r2SCAN run on AlLa2Ni2(001) surface in C2/c, top layer Al, then La and, on the other side, top layer La, then 2 Ni finished: surface energy averaged over both terminations = 1.24 J/m², tensile surface stress averaged over both faces and all in-plane directions = 0.9 N/m
r2SCAN run on InNi4Y(111) surface in F-43m, top layer In, then Ni and, on the other side, top layer 3 Ni, then Y finished: surface energy averaged over both terminations = 1.77 J/m², tensile surface stress averaged over both faces and all in-plane directions = 1.0 N/m
r2SCAN run on Al3LaNi2(110) surface in Cmcm, top layer half a layer of Al, then Al and, on the other side, top layer half a layer of Al, then La finished: surface energy averaged over both terminations = 1.56 J/m², tensile surface stress averaged over both faces and all in-plane directions = 1.3 N/m
r2SCAN run on La2RhAu in Amm2, (111) surface, ending in Au over La and, on the other side, ending in Rh over La finished: surface energy averaged over both terminations = 0.77 J/m², tensile surface stress averaged over both faces and all in-plane directions = 0.9 N/m
r2SCAN run on BaF6GaIn(11-22) surface in P3m1, top layer F, then half a layer of F and GaF and, on the other side, top layer half a layer of F, then InF finished: surface energy averaged over both terminations = 0.32 J/m², energy of the lowest unoccupied surface state below the CBM = 0.59 eV, tensile surface stress averaged over both faces and all in-plane directions = 0.9 N/m
r2SCAN run on AlB2Cr2 MAB phase(010) surface, top layer Al, then Cr and, on the other side, top layer Cr, then B finished: surface energy averaged over both terminations = 2.37 J/m², tensile surface stress averaged over both faces and all in-plane directions = 0.2 N/m
r2SCAN run on Ca2Si3Zn(010) surface in Fmmm, top layer 2 Ca, then ZnSi3 and, on the other side, top layer ZnSi3, then 2 Ca finished: surface energy averaged over both terminations = 1.10 J/m², tensile surface stress averaged over both faces and all in-plane directions = 0.6 N/m
r2SCAN run on Ca3Ga3TaSi2O14 in P321, (11-20) surface, ending in 2 Ca over 2 O and, on the other side, ending in Ga over 2 O finished: surface energy averaged over both terminations = 1.41 J/m², tensile surface stress averaged over both faces and all in-plane directions = -0.4 N/m